Compound	Case	Functional	Remark	Quadrupole coupling C_Q of ⁶⁷Zn [MHz]
amorphous oxide with a metal composition of In:Ga:Zn = 1:3:6	Zn atom (bonded to 3 O and 1 H; to 4 O without the defect; 1.85 Å from the defect) at interstitial H (charge -1; as H on metal; nearest metals Zn at 1.6 Å, Zn at 1.8 Å, Ga at 2.5 Å, Zn at 3.1 Å and In at 3.2 Å)	LAK on r²SCAN geometries	such values missed their lab check; a learned potential made the glass; usually not the lowest form at this charge	24.7